r²SCAN run on SrP3N6H in P2_1/c finished: effective mass of electrons = 1.10 m_0
r²SCAN+rVV10 run on CsAuI6 in P-1 finished: effective mass of electrons = 1.20 m_0
r²SCAN run on Ba3RhO6 in C2/m finished: effective mass of electrons = 1.30 m_0
r²SCAN+rVV10 run on Hg2RuBr8 in P-1 finished: effective mass of electrons = 3.80 m_0
r²SCAN+U+rVV10 run on RbMgMnCl5 in C2/c finished: effective mass of electrons = 2.80 m_0
r²SCAN+rVV10 run on K4EuP2S8 in Ibam finished: effective mass of electrons = 4.80 m_0
r²SCAN+U+rVV10 run on Fe2PuCl8 in C2/m finished: effective mass of electrons = 10.00 m_0
r²SCAN+U run on Y2CoRuO6 in P21/c finished: effective mass of electrons = 4.50 m_0